Calculated properties

compound & space group & method & bulk modulus B [GPa] \\
\hline
Ge3Si7 & R3m & DFT-PBEsol & 86 \\
CsZnInBr6 & P312 & DFT-PBEsol & 15 \\
PbCdSSe & C2/m & SevenNet-0 (machine-learned potential) & 47 \\
orthorhombic GaSr2Ge & No. 38 & PET-MAD-S 1.6 (machine-learned potential) & 38 \\
Sr3CaZn2N3Cl3 & Cm & DFT-PBEsol & 50 \\
Sc5YN6 & Pmmm & PET-OMAD-S (machine-learned potential) & 194 \\
rhombohedral ordered Mg0.5Zn0.5S0.625Se0.375 & No. 160 & DFT-PBEsol & 61 \\
orthorhombic Ru5Cr & No. 65 & DFT-PBEsol & 329 \\
LiLu2NbO6 & R3 & SevenNet-0+D3(BJ) (machine-learned potential) & 64 \\
orthorhombic Pb3Ti8Ge & No. 44 & MACE-MPA-0 (machine-learned potential) & 125 \\
La2CCl2 & P-3m1 & HSE06+D3(BJ) & 42 \\
monoclinic BiLaNa2S4 & No. 10 & PET-OMat-S (machine-learned potential) & 39 \\
tetragonal TaCo2Si3 & No. 115 & DFT-PBEsol & 198 \\
monoclinic SnRbTe2F & No. 11 & PET-MAD-S 1.6 (machine-learned potential) & 19 \\
trigonal ordered ZnSe0.625Te0.375 & No. 156 & DFT-PBEsol & 58 \\
monoclinic Ga3Mg6Si2Ge & No. 5 & DFT-r2SCAN & 62 \\